I adsorbed on clean Ir(111), coverage 7.9 nm⁻², 0.76 nm² cell by r2SCAN+rVV10 (remark: from a provisional projection) → mean ICOHP per I–Ir bond, added I with 1 Ir neighbours -2.22 eV, avg. I-Ir bond order from ICOBI, added I on 1 Ir 0.45